formula & case & method & remark & result \\
\hline
RuO$_{3}$(a) → RuO$_{2}$(a) + O(a) on the Ru(0001) surface with a preadsorbed nitrogen density of 5.9 atoms/nm² & surface cell area 1.02 nm² & r2SCAN+rVV10//rev-vdW-DF2 & this method puts whole depositions too far uphill & reaction energy relative to isolated adsorbed species, without coadsorbate interactions -0.39 eV \\
Mo(CH$_{2}$CHCHCH$_{2}$)$_{2}$* → Mo(CH$_{2}$CHCHCH$_{2}$)(CH$_{2}$CHCCH$_{2}$)* + H* on Mo(110) & - & optB88-vdW//rev-vdW-DF2 & this method puts whole depositions too far uphill & reaction energy relative to isolated adsorbed species, without coadsorbate interactions -0.28 eV \\
methylated amorphous SiO$_{2}$ as a model for SiOCH, with 2.8 Si–CH$_{3}$ nm⁻² and 1.4 OH nm⁻² & reaction O-H* + AlMe2(OiPr) → O-AlMe(OiPr)* + CH4 (AlMe2(OiPr) = isopropoxodimethylaluminium), 1.45 nm² supercell & rev-vdW-DF2//r2SCAN+rVV10 & not checked against measurements; one patch of a glass that a learned potential made; the slab may have a lower form & ΔE$_{rxn}$ (separated reactants → adsorbed products) -2.32 eV; ΔE$_{rxn}$ (separated reactants → separated products) -2.16 eV; desorption energy of the gaseous by-product 0.16 eV \\